* α-cristobalite SiO2(101) slab bearing 4.9 single silanols (≡Si-OH) per square nanometer of surface, band of the skeletal bend at C bonded to Mo and O (mixed with the skeletal bend at Mo bonded to five C and O; the 2nd highest in wavenumber of 4 such; 3 modes per cell) at the reacting site after the step Mo(CO)6 → Mo(CO)5* + CO, cell area 1.6 nm²: r2SCAN+rVV10 (remark: the product may have lower forms) weight of the assigned motion in the band 62 %
* β-phase Si3N4 (0001) surface with areal densities of 6.0 NH2/nm² and 6.0 NH/nm², band of the skeletal bend at N bonded to two C and Hf (mixed with the skeletal bend at Hf bonded to five N; 3 modes per cell) at the reacting site after the step N-H* + Hf(NEtMe)4 → N-Hf(NEtMe)3* + HNEtMe, cell area 1.5 nm²: r2SCAN+rVV10 (remark: the product may have lower forms) weight of the assigned motion in the band 38 %
* Si(111) with 100% of its topmost atoms present as Si–H (one H each), band of the torsion of CH3 bonded to C (mixed with the Hf-N stretch of N bonded to two C and Hf; torsion of CH3 bonded to N; one mode per cell) at the reacting site after the step Si-H* + Hf(NEtMe)4 → Si-Hf(NEtMe)3* + HNEtMe, cell area 1.2 nm²: r2SCAN+rVV10 (remark: the product may have lower forms) weight of the assigned motion in the band 27 %
* hydroxylated m-HfO2(-111) (2.3 terminal OH and 2.3 μ-OH per nm²), band of the torsion of OH bonded to Hf (the lower in wavenumber of 2 such; one mode per cell) at the reacting site after the step O-H* + HfI4 → O-HfI3* + HI, cell area 1.3 nm²: r2SCAN+rVV10 (remark: the product may have lower forms; less sure, as it couples to atoms that were held) weight of the assigned motion in the band 76 %
* bare Ru(0001), band of the bend of CH bonded to two C and Ru (mixed with the bend of NH bonded to C and Ru; C-C stretch of CH bonded to two C and Ru; the 7th highest in wavenumber of 7 such; 5 modes per cell) at the reacting site after the step aniline → NHPh* + H* (aniline dissociates at a bond to H), 1.0 nm² cell: r2SCAN+rVV10 (remark: the product may have lower forms) weight of the assigned motion in the band 61 %
* hydroxyl-terminated hexagonal La2O3(0001) with a surface OH density of 10.0 nm⁻², band of the bend of OH bonded to three La (mixed with the bend of OH bonded to two La; the 4th highest in wavenumber of 6 such; 5 modes per cell), cell area 1.2 nm²: r2SCAN+rVV10 (remark: one of several forms of this termination) weight of the assigned motion in the band 70 %
* Si0.5Ge0.5(100)-(2×1), with one H on each dimer atom, band of the bend of SiH bonded to three Ge (one mode per cell), 1.2 nm² cell: r2SCAN+rVV10 (remark: one random arrangement of the alloy) weight of the assigned motion in the band 71 %
* (0001)-oriented α-Al2O3 with a bare surface, band of the Si-O stretch of O bonded to three Al and Si (mixed with the skeletal bend at Al bonded to six O; symmetric Al-O stretch of O bonded to three Al and Si; one mode per cell) at the reacting site after the step SiMe3(NMe2) → SiMe3* + NMe2*, cell area 1.4 nm²: r2SCAN+rVV10 (remark: the product may have lower forms; less sure, as it couples to atoms that were held) weight of the assigned motion in the band 32 %
* clean Mo(110) surface, band of the up-and-down vibration of H bonded to three Mo (mixed with the in-plane vibration of H bonded to three Mo; one mode per cell) at the reacting site after the step EtSH → SEt* + H* (EtSH dissociates at a bond to H), cell area 1.1 nm²: r2SCAN+rVV10 (remark: the product may have lower forms) weight of the assigned motion in the band 49 %
* H-covered Ge(001)-2×1, with its top layer of Si, band of the bend of H bonded to two Si (mixed with the bend of SiH bonded to two Ge; the higher in wavenumber of 2 such; one mode per cell) at the reacting site after the step H* + H* → H2(g) (with both atoms from the first of two neighbouring top atoms that aren't dimerised (SiH-H and SiH-H); each site atom also has an outer H), cell area 2.6 nm²: r2SCAN+rVV10 (remark: the product may have lower forms) weight of the assigned motion in the band 50 %
* hydroxylated bixbyite In2O3(111), with 3.4 bridging OH per nm², band of the skeletal bend at Mo bonded to Cl and three O (mixed with the skeletal bend at In bonded to six O; 3 modes per cell) at the reacting site after the step O-H* + MoO2Cl2 → O-MoO2Cl* + HCl, 1.8 nm² cell: r2SCAN+rVV10 (remark: the product may have lower forms) weight of the assigned motion in the band 55 %
* bare AlN(10-10), band of the umbrella of CH3 bonded to N (mixed with the antisymmetric deformation of CH3 bonded to N; antisymmetric deformation of CH3 bonded to Si; the higher in wavenumber of 2 such; one mode per cell) at the reacting site after the step SiMe3(NMe2) → SiMe3* + NMe2*, cell area 0.9 nm²: r2SCAN+rVV10 (remark: the product may have lower forms) weight of the assigned motion in the band 37 %